Compound, Case, Method, Remark, ¹¹⁵In C_Q [MHz]
non-crystalline InGaZnO₄, "In atom (bonded to 5 O; 3.48 Å from the defect) at interstitial H (charge -1; as H on metal; nearest metals Zn at 1.6 Å, Zn at 1.7 Å, Ga at 2.5 Å, Ga at 2.8 Å and In at 3.5 Å)", LAK on r2SCAN geometries, "such values missed their lab check, which had only other elements; a learned potential made the glass; usually not the lowest form at this charge; includes a lasting rearrangement of the glass", 318